First-principles data

orthorhombic Sc₂O₃ in #60 by DFT (PBE) → net magnetization 0.00 μB/atom
thortveitite-type Cd₂As₂O₇ by DFT (r2SCAN) → net magnetization 0.00 μB/atom